DFT results

crystal  space group  system  method  result
Zr$_{4}$Zn$_{3}$Al  P4/mmm, No. 123  -  OFR2  density of electronic states g(E) within roughly 0.4 eV on either side of the Fermi level 0.722 states/eV per atom
(101)-oriented MnCo$_{4}$ surface  I4/m, No. 87  8.7 Å film  HISS  theoretical energy gap 0.00 eV